formula, symmetry, theory, result
TiRh2Ag2S6, "C2/m, #12", r2SCAN, number of electrons in occupied 3p states per S atom 4.6; barycentre of the filled part of the S 3p band referenced to the valence band edge Ev -3.59 eV
C8H4Cl2N2S2, P-1, r2SCAN+rVV10, number of electrons in occupied 3p states per S atom 3.6; barycentre of the filled part of the S 3p band referenced to the valence band edge Ev -4.45 eV; number of electrons in occupied 3p states per Cl atom 5.0; barycentre of the filled part of the Cl 3p band referenced to the valence band edge Ev -4.22 eV
MoLa3O7, "Cmcm, #63", r2SCAN+U, number of electrons in occupied 2p states per O atom 4.8; barycentre of the filled part of the O 2p band referenced to the valence band edge Ev -3.09 eV
Rh4Ba3Sb4, "Immm, #71", r2SCAN+rVV10, number of electrons in occupied 5p states per Ba atom 6.0; centre of gravity of the occupied Ba 5p states with respect to the Fermi energy -13.26 eV; number of electrons in occupied 4d states per Rh atom 8.6; centre of gravity of the occupied Rh 4d states with respect to the Fermi energy -2.11 eV; number of electrons in occupied 5s states per Sb atom 1.6; centre of gravity of the occupied Sb 5s states with respect to the Fermi energy -9.66 eV
Ac2Fe3CoSi4, P-4m2, r2SCAN, number of electrons in occupied 6d states per Ac atom 2.4; centre of gravity of the occupied Ac 6d states with respect to the Fermi energy -3.14 eV; number of electrons in occupied 5f states per Ac atom 0.5; centre of gravity of the occupied Ac 5f states with respect to the Fermi energy -3.26 eV; number of electrons in occupied 3d states per Fe atom 6.8; centre of gravity of the occupied Fe 3d states with respect to the Fermi energy -2.27 eV
YBaTlBr6, "P-31c, #163", r2SCAN+rVV10, number of electrons in occupied 4p states per Br atom 5.5; barycentre of the filled part of the Br 4p band referenced to the valence band edge Ev -1.65 eV
SnGa2Ag6, "C2/c, #15", r2SCAN, number of electrons in occupied 4d states per Ag atom 9.8; centre of gravity of the occupied Ag 4d states with respect to the Fermi energy -5.15 eV; number of electrons in occupied 4s states per Ga atom 1.5; centre of gravity of the occupied Ga 4s states with respect to the Fermi energy -6.31 eV; number of electrons in occupied 4p states per Ga atom 2.5; centre of gravity of the occupied Ga 4p states with respect to the Fermi energy -3.36 eV
InCo2Sc3, "P4/mmm, #123", r2SCAN, number of electrons in occupied 5p states per In atom 2.5; centre of gravity of the occupied In 5p states with respect to the Fermi energy -2.56 eV
Ag2CdI4, I-42m, r2SCAN+rVV10, number of electrons in occupied 4d states per Ag atom 9.9; barycentre of the filled part of the Ag 4d band referenced to the valence band edge Ev -2.82 eV; number of electrons in occupied 4d states per Cd atom 10; barycentre of the filled part of the Cd 4d band referenced to the valence band edge Ev -8.29 eV; number of electrons in occupied 5p states per I atom 5.5; barycentre of the filled part of the I 5p band referenced to the valence band edge Ev -2.17 eV
CuRhCoGe, "F-43m, #216", r2SCAN, number of electrons in occupied 3d states per Co atom 7.9; centre of gravity of the occupied Co 3d states with respect to the Fermi energy -2.33 eV; number of electrons in occupied 4d states per Rh atom 8.5; centre of gravity of the occupied Rh 4d states with respect to the Fermi energy -3.14 eV; number of electrons in occupied 3d states per Cu atom 9.7; centre of gravity of the occupied Cu 3d states with respect to the Fermi energy -3.08 eV
SrLiB3S6, "Cc, #9", r2SCAN, number of electrons in occupied 2p states per B atom 2.3; number of electrons in occupied 3p states per S atom 4.6; barycentre of the filled part of the S 3p band referenced to the valence band edge Ev -2.18 eV
Zn2CuLa3, "P4/mmm, #123", r2SCAN, number of electrons in occupied 5d states per La atom 2.6; centre of gravity of the occupied La 5d states with respect to the Fermi energy -1.67 eV; number of electrons in occupied 4f states per La atom 0.2; centre of gravity of the occupied La 4f states with respect to the Fermi energy -1.10 eV; number of electrons in occupied 3d states per Cu atom 9.7; centre of gravity of the occupied Cu 3d states with respect to the Fermi energy -3.01 eV
Zn5CuZr6, "Immm, #71", r2SCAN, number of electrons in occupied 4d states per Zr atom 3.5; centre of gravity of the occupied Zr 4d states with respect to the Fermi energy -1.60 eV; number of electrons in occupied 3d states per Cu atom 9.7; centre of gravity of the occupied Cu 3d states with respect to the Fermi energy -2.98 eV; number of electrons in occupied 3d states per Zn atom 9.9; centre of gravity of the occupied Zn 3d states with respect to the Fermi energy -7.18 eV
AlCuPtPd, "F-43m, #216", r2SCAN, number of electrons in occupied 3p states per Al atom 2.3; centre of gravity of the occupied Al 3p states with respect to the Fermi energy -4.47 eV
Ni4VNb4P4, "I4/m, #87", r2SCAN, number of electrons in occupied 4d states per Nb atom 4.5; centre of gravity of the occupied Nb 4d states with respect to the Fermi energy -3.19 eV; number of electrons in occupied 3d states per V atom 3.9; centre of gravity of the occupied V 3d states with respect to the Fermi energy -1.98 eV; number of electrons in occupied 3d states per Ni atom 8.8; centre of gravity of the occupied Ni 3d states with respect to the Fermi energy -2.39 eV
LiHoSe2, R-3m, r2SCAN, number of electrons in occupied 5d states per Ho atom 1.8; number of electrons in occupied 4p states per Se atom 4.9; barycentre of the filled part of the Se 4p band referenced to the valence band edge Ev -1.91 eV
BiIn5Mg6, "Cmmm, #65", r2SCAN, number of electrons in occupied 6p states per Bi atom 3.9; centre of gravity of the occupied Bi 6p states with respect to the Fermi energy -3.28 eV
Ni7Sc, "P-6m2, #187", r2SCAN, number of electrons in occupied 3d states per Sc atom 2.1; centre of gravity of the occupied Sc 3d states with respect to the Fermi energy -2.88 eV; number of electrons in occupied 3d states per Ni atom 8.8; centre of gravity of the occupied Ni 3d states with respect to the Fermi energy -2.16 eV
C12H12O6P2, "P21/c, #14", r2SCAN+rVV10, number of electrons in occupied 2p states per O atom 5.0; barycentre of the filled part of the O 2p band referenced to the valence band edge Ev -3.97 eV
Sc4GeTe2Se, "P2/m, #10", r2SCAN, number of electrons in occupied 5s states per Te atom 1.7; centre of gravity of the occupied Te 5s states with respect to the Fermi energy -12.46 eV; number of electrons in occupied 5p states per Te atom 4.7; centre of gravity of the occupied Te 5p states with respect to the Fermi energy -4.06 eV; number of electrons in occupied 4p states per Se atom 4.8; centre of gravity of the occupied Se 4p states with respect to the Fermi energy -5.08 eV
Cd2Rb2Se2S, "C2/m, #12", r2SCAN+rVV10, number of electrons in occupied 3p states per S atom 5.4; barycentre of the filled part of the S 3p band referenced to the valence band edge Ev -1.12 eV
Sn4ZnAg3Sr2, "P-4m2, #115", r2SCAN, number of electrons in occupied 4d states per Ag atom 9.8; centre of gravity of the occupied Ag 4d states with respect to the Fermi energy -5.21 eV; number of electrons in occupied 3d states per Zn atom 10; centre of gravity of the occupied Zn 3d states with respect to the Fermi energy -7.41 eV; number of electrons in occupied 5s states per Sn atom 1.6; centre of gravity of the occupied Sn 5s states with respect to the Fermi energy -7.32 eV
C10H18Cl2N2O4Zn, "C2/c, #15", r2SCAN+rVV10, number of electrons in occupied 2p states per C atom 2.7; barycentre of the filled part of the C 2p band referenced to the valence band edge Ev -4.38 eV; number of electrons in occupied 2p states per O atom 4.8; barycentre of the filled part of the O 2p band referenced to the valence band edge Ev -2.85 eV; number of electrons in occupied 3p states per Cl atom 5.7; barycentre of the filled part of the Cl 3p band referenced to the valence band edge Ev -0.91 eV
BaSrBiF2, I4mm, r2SCAN+rVV10, number of electrons in occupied 5p states per Ba atom 6.0; centre of gravity of the occupied Ba 5p states with respect to the Fermi energy -13.66 eV; number of electrons in occupied 6s states per Bi atom 1.9; centre of gravity of the occupied Bi 6s states with respect to the Fermi energy -10.18 eV; number of electrons in occupied 6p states per Bi atom 4.3; centre of gravity of the occupied Bi 6p states with respect to the Fermi energy -1.51 eV